monoclinic Fe<sub>3</sub>Sn<sub>4</sub> (space group C2/m, no. 12), (2 0 -1)-oriented surface
functional: RPBE
adsorption energy of COOH by RPBE: 0.03 eV
adsorption energy of HCOO by RPBE: -0.77 eV
adsorption energy of COOH less that of HCOO by RPBE: 0.793 eV

orthorhombic Ni<sub>2</sub>Si, (2 1 0)-oriented surface
functional: RPBE
adsorption energy of COOH by RPBE: -0.64 eV
adsorption energy of HCOO by RPBE: -1.24 eV
adsorption energy of COOH less that of HCOO by RPBE: 0.606 eV

orthorhombic CsZnTl<sub>4</sub> (space group Cmcm, no. 63)
functional: RPBE
remark: −0.49 eV on another face
adsorption energy of COOH by RPBE: -0.13 eV